{"formula": "PaCl4", "sg": "I41/amd", "case": "(001) surface, 13.1 Å film", "xc": "DFT (PBEsol)", "magnetization M [Bohr magnetons per atom]": 0.20}
{"formula": "Sr2FeReO6", "sg": "I4/m", "case": "(100) surface, 5.5 Å film", "xc": "DFT (PBEsol)", "magnetization M [Bohr magnetons per atom]": 0.30}
{"formula": "CuIrSrO5", "sg": "C2/c", "xc": "HSE06 hybrid DFT", "magnetization M [Bohr magnetons per atom]": 0.25}
{"formula": "VSnS4", "sg": "C2/m", "case": "sheet, 1 layer", "xc": "r2SCAN+D3(BJ)", "magnetization M [Bohr magnetons per atom]": 0.15}
{"formula": "(11-20)-oriented Ni2CoV2Si4 surface", "sg": "P3m1", "case": "film thickness 5.6 Å", "xc": "r2SCAN meta-GGA", "remark": "doubtful", "magnetization M [Bohr magnetons per atom]": 0.13}
{"formula": "(110)-oriented Mn3P surface", "sg": "I-4", "case": "film thickness 12.4 Å", "xc": "DFT (PBEsol)", "remark": "doubtful", "magnetization M [Bohr magnetons per atom]": 0.24}
{"formula": "Co3Al4", "sg": "R3m", "case": "(11-20) surface, 6.8 Å film", "xc": "DFT (PBEsol)", "magnetization M [Bohr magnetons per atom]": 0.51}
{"formula": "(001)-oriented oP10-chromium tetraboride surface", "case": "film thickness 4.2 Å", "xc": "r2SCAN+rVV10", "magnetization M [Bohr magnetons per atom]": 0.30}
{"formula": "Pt2CoRh6", "case": "film, in (100) orientation,, approximately 11 Å thick, indexed in the unit cell of the ordered structure", "xc": "DFT (PBEsol)", "magnetization M [Bohr magnetons per atom]": 0.35}
{"formula": "GdSr2O4", "sg": "Pbam", "xc": "OFR2", "magnetization M [Bohr magnetons per atom]": 0.86}
{"formula": "(10-11)-oriented Al4Pt2Ti surface", "sg": "R-3m", "case": "film thickness 10.9 Å", "xc": "PBEsol+SOC", "magnetization M [Bohr magnetons per atom]": 0.01}
{"formula": "orthorhombic lanthanum vanadite", "xc": "r2SCAN meta-GGA", "remark": "not the ground state", "magnetization M [Bohr magnetons per atom]": 0.40}
{"formula": "MgMnBi2S4Br2", "sg": "C2/m", "xc": "r2SCAN meta-GGA", "remark": "not the ground state", "magnetization M [Bohr magnetons per atom]": 0.50}
{"formula": "MoTa6", "case": "film, in (10-11) orientation,, ~8 Å thick ({653} of the parent cubic lattice), outermost Ta replaced by V", "xc": "DFT (PBEsol)", "magnetization M [Bohr magnetons per atom]": 0.13}
{"formula": "FeIr2Pd", "sg": "R-3m", "xc": "TM", "magnetization M [Bohr magnetons per atom]": 0.60}
{"formula": "Y3Co2Zn", "sg": "P4/mmm", "xc": "DFT (PBEsol)", "magnetization M [Bohr magnetons per atom]": 0.10}